{"compound": "ScAl", "space_group": "Pm-3m", "system": "Ag-on-Al substitution", "method": "RPBE on r2SCAN geometries", "remark": "not checked against measurements", "dissolution energy of Ag with elemental bulk Ag and Al as reference states [eV]": 0.32}
{"compound": "RuTi", "space_group": "Pm-3m", "system": "Ag-on-Ti substitution", "method": "PBEsol on r2SCAN geometries", "remark": "not checked against measurements; may not be converged with the cell's size", "dissolution energy of Ag with elemental bulk Ag and Ti as reference states [eV]": 2.52}
{"compound": "dinickel silicide (Ni2Si)", "space_group": "Pnma", "system": "Co-on-Ni substitution, the lowest of the inequivalent sites, rich limits set by the pure elements or spontaneous vacancies, ignoring other compounds", "method": "RPBE on r2SCAN geometries", "remark": "not checked against measurements", "heat of solution of bulk cobalt at the Ni-rich limit [eV]": 0.07, "heat of solution of bulk cobalt at the Si-rich limit [eV]": -0.70}
{"compound": "molybdenum mononitride (MoN)", "space_group": "Pnma", "system": "Li interstitial defect", "method": "PBEsol on r2SCAN geometries", "remark": "not checked against measurements; the perfect host can distort, which makes this less sure", "dissolution energy of Li, referenced to bulk Li [eV]": 2.65}
{"compound": "Ni atom dissolved interstitially in amorphous Si2N2O", "system": "charge +2, Fermi level at mid-gap, mean over cells' lowest sites", "method": "r2SCAN+rVV10 on r2SCAN geometries", "remark": "not checked against measurements; a learned potential made the glass; the guest binds to a flaw of the glass in some cells", "heat of solution relative to bulk Ni [eV]": 3.52, "E_sol vs. isolated Ni atom [eV]": -1.33}
{"compound": "tungsten disilicide (WSi2)", "space_group": "I4/mmm", "system": "Be-on-Si substitution", "method": "DFT (r2SCAN)", "remark": "not checked against measurements; may not be converged with the cell's size", "dissolution energy of Be with elemental bulk Be and Si as reference states [eV]": 0.18}
{"compound": "niobium diboride (NbB2)", "space_group": "P6/mmm", "system": "W interstitial defect", "method": "DFT (r2SCAN)", "remark": "not checked against measurements; the ideal crystal is unstable in this method; it pushes an atom of B off its site", "dissolution energy of W, referenced to bulk W [eV]": 10.42}
{"compound": "tantalum (Ta)", "space_group": "Im-3m", "system": "P–vacancy complex, P next to 14 Ta, including the vacancy's formation, P taken from P2 gas", "method": "r2SCAN+rVV10 on rescaled r2SCAN geometries", "remark": "not checked against measurements", "solution energy without ZPE correction [eV]": -1.75, "energy of dissolution (r2SCAN ZPVE included) [eV]": -1.75}
{"compound": "amorphous TiSi2O6", "system": "one He atom, at one cell's lowest site, centred 3.2 Å from the nearest atom of the undisturbed glass, closest contact He to O 3.20 Å", "method": "r2SCAN on r2SCAN+rVV10 geometries", "remark": "not checked against measurements; a learned potential made the glass", "insertion energy (from the gas phase, negative when bound) [eV]": -0.01}
{"compound": "niobium carbide (NbC)", "space_group": "Fm-3m", "system": "N interstitial defect, most stable site, N taken from N2 gas", "method": "RPBE on rescaled r2SCAN geometries", "remark": "not checked against measurements; the defect's cell may have distorted, which slightly raises its energy", "solution energy without ZPE correction [eV]": 4.06, "energy of dissolution (r2SCAN ZPVE included) [eV]": 4.09}
{"compound": "amorphous Ga2O3", "system": "one triplet O2 molecule, at one cell's lowest site, centred 2.08 Å from the nearest atom of the undisturbed glass, closest contact O to O 2.57 Å", "method": "r2SCAN+rVV10", "remark": "not checked against measurements; a learned potential made the glass; the search can miss sites where the gas takes an electron or reacts", "insertion energy (from the gas phase, negative when bound) [eV]": 0.57, "ZPE correction to the solution energy [eV]": 0.05}
{"compound": "isolated Ir atom dissolved in a-SiOC (9% C, no H)", "system": "charge +3, Fermi level at mid-gap, mean over cells' lowest sites", "method": "PBEsol on r2SCAN geometries", "remark": "not checked against measurements; the glass is a bond-switching model", "heat of solution relative to bulk Ir [eV]": 8.29, "E_sol vs. isolated Ir atom [eV]": -0.09}
{"compound": "Ta4N5", "space_group": "I4/m", "system": "Cd-on-N substitution, the lowest of the inequivalent sites", "method": "PBEsol on r2SCAN geometries", "remark": "not checked against measurements", "solution energy of Cd relative to bulk Cd and N2 [eV]": 5.49}
{"compound": "Mo3Al", "space_group": "Pm-3n", "system": "Y-on-Al substitution, rich limits set by the pure elements or spontaneous vacancies, ignoring other compounds", "method": "RPBE on r2SCAN geometries", "remark": "not checked against measurements", "heat of solution of bulk yttrium at the Mo-rich limit [eV]": 2.75, "heat of solution of bulk yttrium at the Al-rich limit [eV]": 3.67}
{"compound": "a-SiOₓ with x = 1.75 and one extra Ni atom", "system": "charge 0, mean over cells' lowest sites", "method": "PBEsol on r2SCAN geometries", "remark": "not checked against measurements; the glass is a bond-switching model", "heat of solution relative to bulk Ni [eV]": 2.05, "E_sol vs. isolated Ni atom [eV]": -3.41}
{"compound": "amorphous SiBCN with 8% H (modelled as Si28B24N54C8H10)", "system": "one Xe atom, at one cell's lowest site, centred 3.05 Å from the nearest atom of the undisturbed glass, closest contact Xe to N 3.22 Å", "method": "rev-vdW-DF2 on r2SCAN+rVV10 geometries", "remark": "not checked against measurements; the glass is a bond-switching model; bonds of the glass change; counted from a lower form of the glass", "insertion energy (from the gas phase, negative when bound) [eV]": -0.15}
{"compound": "an extra Ir atom in amorphous SiOₓ with x = 1.5", "system": "charge +1, Fermi level at mid-gap, mean over cells' lowest sites", "method": "DD-PBE0 on r2SCAN geometries", "remark": "not checked against measurements; the glass is a bond-switching model; the glass settled further in some cells", "E_sol vs. isolated Ir atom [eV]": -4.56}
{"compound": "Ti2AlC", "space_group": "P6_3/mmc", "system": "Bi-on-C substitution", "method": "PBEsol on r2SCAN geometries", "remark": "not checked against measurements", "Bi impurity formation energy, referenced to bulk Bi and diamond [eV]": 8.07}
{"compound": "an extra Ir atom in porous organosilicate glass (SiCOH) with two methyl groups to three Si", "system": "charge +2, Fermi level at mid-gap, mean over cells' lowest sites", "method": "DFT (r2SCAN)", "remark": "not checked against measurements; the glass is a bond-switching model", "heat of solution relative to bulk Ir [eV]": 8.17, "E_sol vs. isolated Ir atom [eV]": 1.06}
{"compound": "tantalum disilicide (TaSi2)", "space_group": "P6_222", "system": "Rh interstitial defect", "method": "PBEsol on r2SCAN geometries", "remark": "not checked against measurements", "dissolution energy of Rh, referenced to bulk Rh [eV]": 2.29}
{"compound": "titanium silicon carbide (Ti3SiC2)", "space_group": "P6_3/mmc", "system": "Ge-on-Ti substitution, the lowest of the inequivalent sites", "method": "DFT (r2SCAN)", "remark": "not checked against measurements", "dissolution energy of Ge with elemental bulk Ge and Ti as reference states [eV]": 4.96}
{"compound": "trimolybdenum silicide (Mo3Si)", "space_group": "Pm-3n", "system": "vanadium-on-Si substitution, rich limits set by the pure elements or spontaneous vacancies, ignoring other compounds", "method": "optB86b-vdW on r2SCAN geometries", "remark": "not checked against measurements", "heat of solution of bulk vanadium at the Mo-rich limit [eV]": 0.22, "heat of solution of bulk vanadium at the Si-rich limit [eV]": 1.44}
{"compound": "Nb4N3", "space_group": "I4/mmm", "system": "Fe-on-Nb substitution, the lowest of the inequivalent sites", "method": "RPBE on r2SCAN geometries", "remark": "not checked against measurements", "dissolution energy of Fe with elemental bulk Fe and Nb as reference states [eV]": 1.95}
{"compound": "a-Y2Si2O7", "system": "one He atom, at one cell's lowest site, centred 2.56 Å from the nearest atom of the undisturbed glass, closest contact He to O 2.60 Å", "method": "r2SCAN on r2SCAN+rVV10 geometries", "remark": "not checked against measurements; a learned potential made the glass", "insertion energy (from the gas phase, negative when bound) [eV]": 0.10}
{"compound": "an extra Ir atom in amorphous Y2O3", "system": "charge +3, Fermi level at mid-gap, mean over cells' lowest sites", "method": "DFT (r2SCAN)", "remark": "not checked against measurements; a learned potential made the glass; the glass settled further in some cells", "heat of solution relative to bulk Ir [eV]": 3.06, "E_sol vs. isolated Ir atom [eV]": -4.05}
{"compound": "Rh atom dissolved interstitially in amorphous Ge2As3Se5", "system": "charge +1, Fermi level at mid-gap, mean over cells' lowest sites", "method": "r2SCAN+rVV10 on r2SCAN geometries", "remark": "not checked against measurements; a learned potential made the glass; the guest binds to a flaw of the glass in some cells", "heat of solution relative to bulk Rh [eV]": -0.16, "E_sol vs. isolated Rh atom [eV]": -5.95}
{"compound": "Ir atom dissolved interstitially in amorphous MgSiO3", "system": "charge -1, Fermi level at mid-gap, mean over cells' lowest sites", "method": "PBEsol on r2SCAN geometries", "remark": "not checked against measurements; a learned potential made the glass", "heat of solution relative to bulk Ir [eV]": 4.60, "E_sol vs. isolated Ir atom [eV]": -3.77}
{"compound": "TiC", "space_group": "Fm-3m", "system": "F trapped at a vacancy of Ti, F next to 5 Ti and 2 C, host C displaced off the lattice sites, including the vacancy's formation, F taken from F2 gas, removed Ti referred to the pure element", "method": "DFT (r2SCAN)", "remark": "not checked against measurements", "solution energy without ZPE correction [eV]": 1.69, "solution energy E_sol including zero-point energy [eV]": 1.72}
{"compound": "La atom dissolved interstitially in amorphous SnO2", "system": "charge +3, Fermi level at mid-gap, mean over cells' lowest sites", "method": "PBEsol on r2SCAN geometries", "remark": "not checked against measurements; a learned potential made the glass", "heat of solution relative to bulk La [eV]": -9.52, "E_sol vs. isolated La atom [eV]": -14.27}
{"compound": "an extra Rh atom in amorphous GeO2", "system": "charge +2, Fermi level at mid-gap, mean over cells' lowest sites", "method": "DD-PBE0 on r2SCAN geometries", "remark": "not checked against measurements; a learned potential made the glass", "E_sol vs. isolated Rh atom [eV]": -3.30}
{"compound": "Sn atom dissolved interstitially in amorphous HfO2", "system": "charge +3, Fermi level at mid-gap, mean over cells' lowest sites", "method": "PBEsol on r2SCAN geometries", "remark": "not checked against measurements; a learned potential made the glass; the glass settled further in some cells", "heat of solution relative to bulk Sn [eV]": 1.94, "E_sol vs. isolated Sn atom [eV]": -1.63}
{"compound": "zirconium (Zr)", "space_group": "P6_3/mmc", "system": "substitutional Fe atom", "method": "DFT (r2SCAN)", "remark": "not checked against measurements", "dissolution energy of Fe, referenced to bulk Fe [eV]": 0.97}